Simulation summary

According to r²SCAN, KLi2AuO2 (space group P1) has a computed band gap of 2.61 eV.

According to EAM (force field), Fe3Co4Pt (space group Cmmm) (remark: doubtful: it relaxed to a cell whose proportions differ from the given one's by over 8%; without LO-TO splitting) has a top optical phonon of 326 cm-1.